crystal & space group & system & theory & remark & enthalpy of solution from the pure element [eV] \\
\hline
D024 TiPd$_3$ & P6$_3$/mmc & dilute solid solution of aluminum & DFT (r2SCAN) & it replaces Ti; with a chemical potential of -2.16 eV for the replaced atom & -2.47 \\